Task: estimate the LAK result for HfTiO4 (space group Pnc2) (+1.2% biaxial strain in the (001) plane) (remark: doubtful).
Answer: electron band mass 2.06 m0